Simulation summary

Q: What does r2SCAN give for a Ga dangling bond (backed by two As and one O) with added H near the interface of Al2O3 on Ga-terminated GaAs(001) (0.5 Å from interface 2 on the GaAs side, bottom cation-terminated GaAs(001) surface in contact with Al2O3) (remark: one site in one model; this method missed its lab check)?
A: The Ga-H bond length (charge state 0) is 1.554 Å, the harmonic Ga-H stretch wavenumber (charge state 0) is 1953 cm-1, the anharmonic Ga-H stretch wavenumber (charge state 0) is 1894 cm-1, the harmonic Ga-D stretch wavenumber (charge state 0) is 1391 cm-1 and the anharmonic Ga-D stretch wavenumber (charge state 0) is 1361 cm-1.

Task: estimate the r2SCAN result for a Ga dangling bond (backed by three N) with added H near the interface of Al2O3 on Al0.25Ga0.75N(0001) (distance from interface 1 0.8 Å, within Al0.25Ga0.75N, (0001) Ga-face in contact with Al2O3) (remark: one site in one model; this method missed its lab check).
Answer: Ga-H bond length (charge state 0) 1.534 Å, harmonic Ga-H stretch wavenumber (charge state 0) 2117 cm-1, anharmonic Ga-H stretch wavenumber (charge state 0) 2077 cm-1, harmonic Ga-D stretch wavenumber (charge state 0) 1508 cm-1 and anharmonic Ga-D stretch wavenumber (charge state 0) 1488 cm-1